First-principles data

ωB97M-V//ωB97X-D3(BJ) predicts that the gas-phase dissociative electron attachment e⁻ + Cu(nacnac)(OH2) → Cu(OH2)⁻ (as loosely held pieces) + nacnac (nacnac: N,N'-dimethyl-2,4-pentanediiminato) (remark: not checked against measurements) has a 0 K thermochemical threshold energy of 2.32 eV.